orthorhombic Cu2HgSiTe2Se2 (space group Fmm2) | the study of doping limits (r2SCAN+rVV10, against HSE06's band edges) | n-type doping limit (E_CBM − E_F) 0.18 eV | p-type doping limit above the VBM -0.08 eV | doping limit (lesser of n-type and p-type) -0.08 eV
tetragonal TiMnPt2 (space group P4/mmm) | r2SCAN meta-GGA | bulk modulus 194 GPa